Mg3Hf2TiIr3Ga3 [Imm2, #44], +2.4% (001) biaxial strain
functional: DFT-PBEsol
remark: doubtful
mean electronic relative permittivity: 20.50
long-wavelength refractive index (mean over directions): 4.528

CuAl3As2Se2 [P-4m2, #115]
functional: DFT-PBEsol
remark: doubtful
mean electronic relative permittivity: 8.994
mean lattice thermal conductivity at 300 K: 10.84 W/(m K)
lattice thermal conductivity across the c axis at 300 K: 12.93 W/(m K)
lattice thermal conductivity along the c axis at 300 K: 6.657 W/(m K)
mean lattice thermal conductivity at 300 K with a single isotope of each element: 11.01 W/(m K)
long-wavelength refractive index (mean over directions): 2.999

Cs3SO4F [P-43m]
functional: DFT-PBEsol
mean electronic relative permittivity: 2.470
long-wavelength refractive index (mean over directions): 1.572
birefringence (extraordinary less ordinary index): 0.000

LiLuNiSn [F-43m, #216]
functional: DFT (LDA)
remark: doubtful
mean electronic relative permittivity: 21.86
long-wavelength refractive index (mean over directions): 4.675

AgHg2I5 [P1]
functional: r2SCAN+D3(BJ)-ATM
mean electronic relative permittivity: 4.731
long-wavelength refractive index (mean over directions): 2.175

Pb2O3 [R-3, #148]
functional: DFT-r2SCAN
remark: doubtful: it relaxed to a cell whose proportions differ from the given one's by over 8%
mean electronic relative permittivity: 5.363
long-wavelength refractive index (mean over directions): 2.316

CdZnSSe [Cm, #8]
functional: r2SCAN+D3(BJ)-ATM
mean electronic relative permittivity: 5.948
long-wavelength refractive index (mean over directions): 2.439

SrBiBO4 [C2/m, #12], constrained to the BaBiBO4 lattice
functional: DFT-PBEsol
mean electronic relative permittivity: 4.050
long-wavelength refractive index (mean over directions): 2.013

CsLiHgTe2 [I-4m2, #119]
functional: DFT-PBEsol
remark: doubtful
mean electronic relative permittivity: 7.950
long-wavelength refractive index (mean over directions): 2.820

BeCdSe2 [C2, #5]
functional: DFT-r2SCAN
mean electronic relative permittivity: 6.138
long-wavelength refractive index (mean over directions): 2.478

Ba2Cu2O3 [C2/m, #12]
functional: r2SCAN+D4
mean electronic relative permittivity: 4.210
long-wavelength refractive index (mean over directions): 2.052

Na4H2O2BrCl [Pm, #6]
functional: DFT-r2SCAN
mean electronic relative permittivity: 2.450
long-wavelength refractive index (mean over directions): 1.565

Ag2SiS3 [Cc]
functional: r2SCAN+D3(BJ)-ATM
mean electronic relative permittivity: 6.228
long-wavelength refractive index (mean over directions): 2.496

MgCd5S6 [R3, #146], constrained to the MgCd5Se6 lattice
functional: DFT-PBEsol
remark: doubtful
mean electronic relative permittivity: 6.003
long-wavelength refractive index (mean over directions): 2.450

HfZr2SiO8 [P-42m, #111], constrained to the HfZr2TiO8 lattice
functional: r2SCAN+D3(BJ)-ATM
mean electronic relative permittivity: 4.606
long-wavelength refractive index (mean over directions): 2.146
birefringence (extraordinary less ordinary index): -0.009

In2AlP2As [P3m1, #156]
functional: DFT-PBEsol
remark: doubtful
mean electronic relative permittivity: 10.71
mean lattice thermal conductivity at 300 K: 31.09 W/(m K)
lattice thermal conductivity across the c axis at 300 K: 33.61 W/(m K)
lattice thermal conductivity along the c axis at 300 K: 26.03 W/(m K)
mean lattice thermal conductivity at 300 K with a single isotope of each element: 31.20 W/(m K)
long-wavelength refractive index (mean over directions): 3.273

K2Ca2BiAs [P4mm, #99]
functional: DFT-PBEsol
remark: doubtful
mean electronic relative permittivity: 6.604
long-wavelength refractive index (mean over directions): 2.570

KNaAsH [P3m1]
functional: SOGGA
remark: doubtful
mean electronic relative permittivity: 5.740
long-wavelength refractive index (mean over directions): 2.396

Ag3NbS2TeSe [Cm], +2% biaxial strain in the (001) plane, other dimensions held
functional: r2SCAN+D3(BJ)-ATM
mean electronic relative permittivity: 5.202
long-wavelength refractive index (mean over directions): 2.281

CaBi2SnO6 [R3, #146]
functional: AM05
mean electronic relative permittivity: 5.376
long-wavelength refractive index (mean over directions): 2.319
birefringence (extraordinary less ordinary index): -0.077

Li2GaRhO4 [P2/m, #10]
functional: N12
mean electronic relative permittivity: 4.936
long-wavelength refractive index (mean over directions): 2.222

Si7C5 [P31m, #157]
functional: DFT (LDA)
mean electronic relative permittivity: 9.119
long-wavelength refractive index (mean over directions): 3.020

KTlTeSe4 [Cm, #8]
functional: DFT-r2SCAN
remark: doubtful
mean electronic relative permittivity: 9.625
long-wavelength refractive index (mean over directions): 3.102

Fr2Rb4I5Br [C2/m, #12]
functional: DFT-PBEsol
mean electronic relative permittivity: 2.886
long-wavelength refractive index (mean over directions): 1.699